DFT results

CH3CH* → CH3* + CH* on Ru(10-11); r2SCAN+rVV10//rev-vdW-DF2 (remark: not checked against measurements); reaction energy relative to isolated adsorbed species, without coadsorbate interactions: -1.09 eV
HCOOH* → COOH* + H* on Mo(110) already carrying 2.7 × 10¹⁴ CH2CHCH2/cm², 1.12 nm² of surface per periodic cell; rev-vdW-DF2 (remark: not checked against measurements); reaction energy relative to isolated adsorbed species, without coadsorbate interactions: -0.77 eV